Calculated properties

According to r²SCAN+rVV10, the (01-12) face of rhombohedral BiPt2P7F24 [No. 160] has a surface energy σ of 0.12 J m⁻².
At the r²SCAN level, the (010) surface of Hf2Ta4Rh5Ir2Sb7 [P1] (remark: may be polar) shows a surface energy σ of 1.68 J m⁻².
At the r²SCAN level, the (100) face of orthorhombic LiMgGaP2 [No. 43] shows a valence band maximum below the vacuum level of 5.03 eV.
At the r²SCAN+rVV10 level, tetragonal WTeF4 [No. 107] shows a magnetization M of 0.00 Bohr magnetons per atom.